{"formula": "Dy₂BC(601̄) slab", "sg": "C2/m", "xc": "DFT-r2SCAN", "work function φ [eV]": 3.05}
{"formula": "Ca₄Cu(201̄) slab", "sg": "C2/m", "xc": "DFT-r2SCAN", "work function φ [eV]": 2.80}
{"formula": "Sc₄CoPt(301) slab", "sg": "I422", "xc": "DFT-r2SCAN", "work function φ [eV]": 3.23}
{"formula": "HfNb2C2", "sg": "Immm", "case": "(011) surface", "xc": "DFT-r2SCAN", "work function φ [eV]": 3.55}
{"formula": "Sc₂Al₃(100) slab", "sg": "Fdd2", "xc": "DFT-r2SCAN", "work function φ [eV]": 3.78}
{"formula": "Nb5Cu4Si4", "sg": "I4/m", "case": "(231) surface", "xc": "DFT-r2SCAN", "work function φ [eV]": 4.53}
{"formula": "Mo₃Si₄(110) slab", "sg": "I4/mmm", "xc": "DFT-r2SCAN", "work function φ [eV]": 4.33}
{"formula": "Hf₂IrGe(101̄) slab", "sg": "P2₁/m", "xc": "DFT-r2SCAN", "work function φ [eV]": 3.55}
{"formula": "LuPdGa₂(112) slab", "sg": "Cmcm", "xc": "r²SCAN+rVV10", "work function φ [eV]": 4.20}
{"formula": "Nb4Fe4Si7", "sg": "I4/mmm", "case": "(100) surface", "xc": "DFT-r2SCAN", "work function φ [eV]": 4.90}
{"formula": "Sc2Ni4Ga3", "sg": "Cmce", "case": "(101) surface, no spin", "xc": "DFT-r2SCAN", "work function φ [eV]": 4.42}
{"formula": "HgSn2As2", "sg": "R-3m", "case": "(10-14) surface", "xc": "r²SCAN+rVV10", "work function φ [eV]": 4.68}
{"formula": "FeGa(101) slab", "sg": "P4/mmm", "xc": "DFT-r2SCAN", "work function φ [eV]": 4.62}
{"formula": "B11 TiAg(001) slab", "xc": "DFT-r2SCAN", "work function φ [eV]": 4.22}
{"formula": "Er₃Ni₆Sn₅(001) slab", "sg": "Immm", "case": "no spin", "xc": "DFT-r2SCAN", "work function φ [eV]": 3.71}
{"formula": "Ba₂Sr₃Pd(041) slab", "sg": "Cmcm", "xc": "DFT-PBEsol", "work function φ [eV]": 2.59}
{"formula": "Fe7GaAl4", "sg": "P-3m1", "case": "(10-14) surface", "xc": "DFT-r2SCAN", "work function φ [eV]": 4.64}
{"formula": "FeCo", "sg": "Fd-3m", "case": "(111) surface", "xc": "DFT-r2SCAN", "work function φ [eV]": 4.05}
{"formula": "Mg₂In₇(310) slab", "sg": "C2/m", "xc": "DFT-r2SCAN", "work function φ [eV]": 3.83}
{"formula": "Pt5B2", "sg": "C2/m", "case": "(11-3) surface", "xc": "DFT-r2SCAN", "work function φ [eV]": 5.32}
{"formula": "W₅Ge₃(100) slab", "sg": "I4/mcm", "xc": "DFT-r2SCAN", "work function φ [eV]": 4.19}
{"formula": "Ho₂Ni₂Cd₃(010) slab", "sg": "Cmmm", "case": "no spin", "xc": "DFT-r2SCAN", "work function φ [eV]": 3.59}
{"formula": "HoPt₄(121) slab", "sg": "Imma", "xc": "DFT-r2SCAN", "work function φ [eV]": 4.63}
{"formula": "YTi₂N₃(110) slab", "sg": "I4/mmm", "xc": "DFT-r2SCAN", "work function φ [eV]": 2.06}